DFT results

Within r2SCAN, Mg4InGa5 (space group P4/mmm) is found to have an ε_1 at 633 nm of -33 and an Im(ε) at 633 nm of 22.
Au5Ba6 (space group Immm, orthorhombic) was studied in r2SCAN, where its ε_1 at 633 nm equals -2.5 and its Im(ε) at 633 nm equals 5.5.
Within r2SCAN, IrRh2Mg (space group Imm2, orthorhombic) is found to have an ε_1 at 633 nm of -9.7 and an Im(ε) at 633 nm of 33.
RhCo3 (space group Pm-3m, cubic) was studied in r2SCAN, where its ε_1 at 633 nm equals -7.2 and its Im(ε) at 633 nm equals 28.
NiCoZrHf (space group F-43m, cubic) was studied in r2SCAN, where its ε_1 at 633 nm equals 0.01 and its Im(ε) at 633 nm equals 17.
Rb2PaO4 (space group I4/mmm) was studied in r2SCAN, where its ε_1 at 633 nm equals 4.3 and its Im(ε) at 633 nm equals 1.1.
Within r2SCAN, PtMgCa2Ba (space group P4/mmm, tetragonal) is found to have an ε_1 at 633 nm of -5.0 and an Im(ε) at 633 nm of 11.
Within r2SCAN, Sn5InCa2 (space group Pbam, orthorhombic) is found to have an ε_1 at 633 nm of -29 and an Im(ε) at 633 nm of 21.
CaSbTe2 (space group P4/mmm, tetragonal) was studied in r2SCAN+rVV10, where its ε_1 at 633 nm equals -5.3 and its Im(ε) at 633 nm equals 6.7.
Within r2SCAN+rVV10, AgIrBa2N (space group P4/mmm, tetragonal) is found to have an ε_1 at 633 nm of -2.8 and an Im(ε) at 633 nm of 12.
Within r2SCAN, Heusler SnPd2Er is found to have an ε_1 at 633 nm of -6.6 and an Im(ε) at 633 nm of 14.
PaCe4O10 (space group I4/mmm, tetragonal) was studied in r2SCAN, where its ε_1 at 633 nm equals 6.6 and its Im(ε) at 633 nm equals 0.02.